Calculated properties

[DFT (r2SCAN)] AlGa2Pd4Mg (R-3m): quadrupole coupling size (Ga) = 5.05 MHz, highest NQR line (Ga) = 2.53 MHz, field gradient Vzz (Al) = -0.54 ×10²¹ V/m², field gradient's asymmetry (Al) = 0.00, quadrupole coupling size (Al) = 1.91 MHz, highest NQR line (Al) = 0.572 MHz
[DFT (r2SCAN)] Ga5Ni3Ca2 (Ibam): nearest neighbours (Ni–Ga) = 2.41 Å, nearest neighbours (Ca–Ga) = 3.02 Å
[r2SCAN shifted to the HSE06 gap] MgCd3Se4O12 (P-1): refractive index at long wavelengths = 1.84, electronic permittivity = 3.39, refractive index at 589 nm = 1.87, birefringence at long wavelengths = 0.061, birefringence at 589 nm = 0.065, Abbe number = 37
[hybrid DFT (HSE06)] GaMgNaF6 (P-31c): computed least direct gap = 8.91 eV, computed band gap with spin-orbit coupling = 8.83 eV
[DFT (r2SCAN)] Co2ThAs2 (P4/nmm): energy of formation = -0.8 eV/atom
[r2SCAN with spin–orbit coupling] ZnFeSrP (P4/nmm): magnetic anisotropy constant = 0.28 MJ/m³, magnetic anisotropy energy = 0.14 meV per magnetic atom
[hybrid DFT (HSE06)] C11H10N2O3 (P21/m): computed band gap = 2.7 eV
[DFT (r2SCAN)] HgCu3Rb4F12 (Im-3m): net moment = 0.1 μB/atom